DFT results

Formula, Case, Theory, Remark, ⁶⁷Zn C_Q [MHz], Electric field gradient asymmetry parameter
amorphous InGaZnO4 (cooled at 3 K/ps), "Zn atom (bonded to 5 O; 2.27 Å from the defect) at interstitial H (charge +1; as a hydroxyl; nearest metals Zn at 2.3 Å, In at 2.7 Å, In at 2.7 Å, In at 2.8 Å and Zn at 3.0 Å)", r2SCAN, such values missed their lab check; a learned potential made the glass, -19.3, 0.28